DFT results

With PBEsol+D3(BJ), we obtain for orthorhombic lithium metagermanate (P2₁2₁2₁) (remark: doubtful: it includes the strain energy of another functional's geometry) a ΔE_f of -1.95 eV per atom.
Calculations on Y2TeSeF2 (C2/m) with DFT (r2SCAN) yield a ΔE_f of -3.01 eV per atom.
Calculations on hexagonal As1 C2 Lu4 Sn1 (P6̄m2) with PET-OMat-S (machine-learned potential) yield a ΔE_f of -0.73 eV per atom.
With SevenNet-0 (machine-learned potential), we obtain for YTl2BiSeS3 (Pm) a ΔE_f of -0.95 eV per atom.
Calculations on monoclinic Cl4 Cs1 Na2 Tl1 (P2/m) with hybrid DFT (HSE06) yield a ΔE_f of -1.70 eV per atom.
With PBEsol+D3(BJ), we obtain for orthorhombic Ag2 Cd1 Ge1 S2 Se2 (Fmm2) (remark: doubtful: it includes the strain energy of another functional's geometry) a ΔE_f of -0.22 eV per atom.
Calculations on HfZrC (P3m1) with PET-OMAD-S (machine-learned potential) yield a ΔE_f of -0.70 eV per atom.
With rVV10, we obtain for ZrSeS4 (P2/m) a ΔE_f of -0.74 eV per atom.